{"compound": "Ir(111) (clean surface)", "system": "Cl atom (bonded to 3 Ir of the surface) of reacted SiCl4 (split into Cl3Si (on Ir) and Cl (on Ir)), coverage 0.98 per nm²", "method": "r2SCAN+rVV10", "remark": "other products may be lower", "closest Cl–Ir contact distance to the surface [Å]": 2.48, "max. Cl-Ir bond length (adsorbate-substrate) [Å]": 2.49, "Δz above the uppermost heavy atom of the adsorbate-free surface [Å]": 1.9}